Compound; Space group; Theory; Bare plasma frequency ω_pl [eV]; RMS Fermi velocity [×10⁵ m/s]; Interconnect figure of merit ρλ [×10⁻¹⁶ Ω m²]; Smallest principal plasma frequency [eV]; Highest plasma frequency ω_p in any direction [eV]; Figure of merit ρλ along the optimal transport axis [×10⁻¹⁶ Ω m²]
CuPtRbSe3; P2_1/m; r²SCAN+rVV10; 1.13; 2.02; 83.8; 0.20; 1.82; 34.8